DFT results

Calculations on the SiCl2N(CH3)2* ⟶ N(CH3)2* + SiCl2* dissociation on the mixed Ru/Si-terminated (110) facet of RuSi (CsCl type) with RPBE//rev-vdW-DF2 yield an activation barrier from the adsorbed reactant of 0.86 eV.